1. gas-phase reaction AlEt3(CO) → AlEt3 + CO: a collision-limit estimate on r2SCAN-D4//PBE0-D3(BJ) (remark: not checked against measurements) log10 k∞ (s⁻¹), upper bound, 200 °C 12.4
2. gas-phase reaction GaH2(iPr) → GaH2 + iPr: a collision-limit estimate on PBE0-D3(BJ) (remark: not checked against measurements) log10 k∞ (s⁻¹), upper bound, 200 °C -10.3, log10 k∞ (s⁻¹), upper bound, 300 °C -5.3, log10 k∞ (s⁻¹), upper bound, 400 °C -1.8
3. gas-phase reaction AsMe2(NMe2) → AsMe2 + NMe2: a collision-limit estimate on ωB97M-V//PBE0-D3(BJ) (remark: not checked against measurements) log10 k∞ (s⁻¹), upper bound, 200 °C -6.6, log10 k∞ (s⁻¹), upper bound, 300 °C -2.1, log10 k∞ (s⁻¹), upper bound, 400 °C 1.1
4. gas-phase reaction Hf(OMe)3(OtBu) → Hf(OMe)2(OtBu) + OMe: a collision-limit estimate on PBE0-D3(BJ) (remark: not checked against measurements) log10 k∞ (s⁻¹), upper bound, 200 °C -30.9, log10 k∞ (s⁻¹), upper bound, 300 °C -21.9, log10 k∞ (s⁻¹), upper bound, 400 °C -15.6
5. the gas-phase reaction P(iPr)Cl2 → PCl2 + iPr: a collision-limit estimate on r2SCAN-D4//PBE0-D3(BJ) (remark: not checked against measurements) log10 k∞ (s⁻¹), upper bound, 200 °C -7.1, log10 k∞ (s⁻¹), upper bound, 300 °C -2.4, log10 k∞ (s⁻¹), upper bound, 400 °C 0.8
6. gas-phase reaction Sb(NEtMe)3 → Sb(NEtMe)2 + NEtMe: a collision-limit estimate on PBE0-D3(BJ) (remark: not checked against measurements) log10 k∞ (s⁻¹), upper bound, 200 °C -2.8, log10 k∞ (s⁻¹), upper bound, 300 °C 1.3, log10 k∞ (s⁻¹), upper bound, 400 °C 4.2
7. gas-phase reaction LaCp3(SMe2) → LaCp3 + Me2S: a collision-limit estimate on CCSD(T)//PBE0-D3(BJ) (remark: not checked against measurements) log10 k∞ (s⁻¹), upper bound, 200 °C 10.2, log10 k∞ (s⁻¹), upper bound, 300 °C 11.6, log10 k∞ (s⁻¹), upper bound, 400 °C 12.5
8. gas-phase reaction CoCp(CO)(PEt3) → CoCp(PEt3) + CO: a collision-limit estimate on ωB97M-V//PBE0-D3(BJ) (remark: not checked against measurements; the functionals disagree widely) log10 k∞ (s⁻¹), upper bound, 200 °C 6.9, log10 k∞ (s⁻¹), upper bound, 300 °C 9.1, log10 k∞ (s⁻¹), upper bound, 400 °C 10.6
9. gas-phase reaction TaOF3 → TaOF2 + F: a collision-limit estimate on CCSD(T)//PBE0-D3(BJ) (remark: not checked against measurements) log10 k∞ (s⁻¹), upper bound, 200 °C -51.4, log10 k∞ (s⁻¹), upper bound, 300 °C -39.3, log10 k∞ (s⁻¹), upper bound, 400 °C -30.9
10. gas-phase reaction Os(CO)4 → Os(CO)3 + CO: a collision-limit estimate on CCSD(T)//PBE0-D3(BJ) (remark: not checked against measurements) log10 k∞ (s⁻¹), upper bound, 200 °C -2.1, log10 k∞ (s⁻¹), upper bound, 300 °C 1.5, log10 k∞ (s⁻¹), upper bound, 400 °C 4.0
11. the gas-phase reaction AlMeCl2(NH2Me) → AlMeCl2 + MeNH2: a collision-limit estimate on ωB97M-V//PBE0-D3(BJ) (remark: not checked against measurements) log10 k∞ (s⁻¹), upper bound, 200 °C 1.8, log10 k∞ (s⁻¹), upper bound, 300 °C 4.6, log10 k∞ (s⁻¹), upper bound, 400 °C 6.6
12. gas-phase reaction OsO3 → OsO2 + O: a collision-limit estimate on ωB97M-V//PBE0-D3(BJ) (remark: not checked against measurements) log10 k∞ (s⁻¹), upper bound, 200 °C -45.4, log10 k∞ (s⁻¹), upper bound, 300 °C -34.3, log10 k∞ (s⁻¹), upper bound, 400 °C -26.5